Computed values

revTPSS predicts that NbW2 (space group I4/mmm) has a computed band gap Eg of 0.00 eV.